formula	symmetry	system	method	remark	result
CF2 molecule adsorbed on an amorphous Si2N2O surface bearing 1.7 NH2, 3.4 OH and 3.4 NH per square nanometer	-	coverage 0.85 per nm², intact	r2SCAN+rVV10	not checked against measurements; one small patch, and a learned potential made the glass; the surface is metastable, as it has a lower form; at best metastable, as a reacted form is lower in r2SCAN+rVV10	adsorption energy, negative when adsorption is favourable -0.86 eV
the aqueous cleavage of the Si-O bond of Si(OH)3-OPO(OH)2 (a cluster model of phosphosilicate glass) by OH⁻	-	3 further explicit waters, etchant at 1 mol/L, associative path	ωB97M-V/SMD//B3LYP-D4	this method missed its lab check	free energy of activation ΔG_act (25 °C, max. rise from reactants or any prior minimum) 49.6 kJ/mol; log₁₀(k_TST/s⁻¹) per bond (25 °C, [etchant] = 1 M) 4.1
a-In–Ga–Zn–O with cation ratio In:Ga:Zn = 4:1:1	-	O atom (bonded to 3 In and 1 Zn; 3.50 Å from the defect) at interstitial H (charge +1; as a hydroxyl; nearest metals In at 2.6 Å, In at 2.6 Å, In at 2.7 Å, In at 3.2 Å and In at 3.5 Å)	HSE06 on r2SCAN geometries	such values missed their lab check; a learned potential made the glass; the structure isn't a minimum in HSE06	C_Q (e²qQ/h) of ¹⁷O 1.49 MHz
cubic Sn7Ir3	Im-3m, #229	r2SCAN structure	r2SCAN + Boltzmann transport with a constant relaxation time	this method missed its lab check on Hall coefficients for a constant mean free path	weak-field ordinary Hall coefficient at 295 K 161 ×10⁻¹⁰ m³/C
gas-phase dissociative ionization e⁻ + Ru(allyl)2(CO)2 → Ru(allyl)2(CO) + CO⁺ + 2 e⁻	-	-	PBE0-D3(BJ)//ωB97X-D3(BJ)	not checked against measurements	0 K thermochemical threshold energy 15.65 eV
TiBr4 adsorbed on the Ru(0001)(2×2)-O surface with O in hcp hollows at 1/4 ML	-	coverage 0.99 per nm², intact	vdW-DF2	partly dissociated, with a bond stretched by over 18%; at best metastable, as a reacted form is lower in r2SCAN+rVV10; a bond of the surface opens	shortest bond from adsorbate Ti to surface O 1.80 angstrom
gas-phase dissociative ionization e⁻ + AlCp → Al + Cp⁺ + 2 e⁻	-	-	r2SCAN-D4//ωB97X-D3(BJ)	not checked against measurements	0 K thermochemical threshold energy 12.10 eV
clean (110)-oriented NiAl surface	-	Cl atom (bonded to W, and to Al of the surface; one of 4 alike) of intact adsorbed WCl5, coverage 1.08 per nm²	RPBE ΔSCF on r2SCAN+rVV10 geometries	its lab check passed, but had no case like this	Cl 2p3/2 BE (vs. E_F, one-point calibration to experiment) 198.51 eV
bare Cu(111)	-	reaction [C4H4N]* + Hf(NMe2)4 → NMe2* + [C4H4N]Hf(NMe2)3* (Hf(NMe2)4 = tetrakis(dimethylamido)hafnium) at a full inhibitor layer of pyrrole (bound by pyrrole → C4H4N* + ½ H2; 4.0 per nm²), less one molecule per cell,, 1.48 nm² cell	r2SCAN+rVV10	-	shorter active Hf-N distance in the transition state 2.42 angstrom; longer forming-or-breaking Hf-N distance at the TS 3.66 angstrom; reacting N···Cu separation at the transition state 1.93 angstrom
elementary step Al(CH2CHCH2)Cl2* → Al(CH2CHCH2)Cl* + Cl* at the Al/Rh-terminated (110) surface of RhAl	-	-	RPBE//rev-vdW-DF2	this method puts whole depositions too far uphill	reaction energy relative to isolated adsorbed species, without coadsorbate interactions -0.11 eV
Si	-	H–Ge defect pair (H_i–Ge_Si), charge 0, spin 1/2, about C3v symmetry, nucleus: Si with 4 Si at 2.35 to 2.36 Å, 5.75 Å from the atom with the most spin, mean of 3 alike	HSE06	this charge is never the stable one; probably depends on the cell's size; the isotropic part lacks core polarization	²⁹Si HFC A_xx (principal value of smallest magnitude) -8.28 MHz; middle principal silicon-29 HFC value by magnitude -8.39 MHz; ²⁹Si HF tensor principal value A_ii (largest in magnitude) -9.05 MHz
cubic InP	F-43m, #216	In_P substitutional defect in the P core of a 60° full dislocation, Burgers vector 1/2⟨110⟩, line along ⟨110⟩, glide plane (111), core structure: glide set, with a 5/7 ring and a single period, one defect per 16.7 Å of line	dielectric-dependent r2SCAN hybrid on r2SCAN geometries	the same calculation in r2SCAN missed its lab check in Si; includes the potential of a charged line, which depends on the cell	binding energy to the dislocation, positive if they attract, Fermi level 63% of the way up the gap, charge +2 at the core and 0 in the bulk 2.68 eV
Zn/Hf co-substituted wurtzite AlN with cation-site fractions of 25% Zn and 25% Hf	-	stress-free, one quasi-random Al24Zn12Hf12N48 cell, uniform polarization reversal through the layered hexagonal structure	PBEsol	the same calculation in r2SCAN+rVV10 missed its lab check; real films switch at far lower fields	intrinsic coercive field from max. dE/dP along the path, forward switching 11.4 MV/cm; homogeneous-switching coercive field from the path's steepest slope, backward 12.5 MV/cm
reaction ReOF4⁺(g) → ReOF3⁺(g) + F(g)	-	-	ωB97M-V//ωB97X-D3(BJ)	not checked against measurements	0 K dissociation energy 3.73 eV
amorphous In-Ga-Zn oxide (In:Ga:Zn = 10:1:1)	-	O atom (bonded to 4 In at 2.16 to 2.41 Å), defect-free, quenched sample 2	r2SCAN with semicore states	such values missed their lab check; a learned potential made the glass	C_Q (e²qQ/h) of ¹⁷O -1.44 MHz
the gas-phase reaction Mo(cyclo[CH2CHCHCHCHCHCH])(CO)2 + SiH3OH → MoH(cyclo[CH2CHCHCHCHCHCH])(OSiH3)(CO)2	-	second reactant: a molecular model of a lone silanol, in its smallest model; surface modeled: silica	PW6B95-D3(BJ)//ωB97X-D3(BJ)	not checked against measurements	298 K reaction enthalpy -67.6 kJ/mol